DFT results

VASP (HSE06 single points, Freysoldt) gives La-adjacent fourfold vacancy in the HfO2 lattice at a Δμ(O) of −4.15 eV a first-electron trap depth of 2.13 eV and an E_rel (first electron) of 1.17 eV.